Simulation summary

| compound | symmetry | system | method | result |
|---|---|---|---|---|
| InScAl2O6 | P21/c | (001) surface, 5.1 Å film | PBEsol0 | theoretical energy band gap 4.45 eV |
| ZrSn₃S₈ | P2/m, no. 10 | ultrathin sheet, 1-layer | HSE06@PBE | theoretical minimum direct band gap 2.257 eV |
| tantalum carbide | - | (110)-oriented film, roughly 8 Å in thickness, outermost Ta sites occupied by W | PW91 | theoretical energy band gap 0.00 eV |
| NaO₃Cl(001) slab | P2₁/m, no. 11 | 18.7 Å slab | HSE06@PBE | theoretical energy band gap 6.78 eV |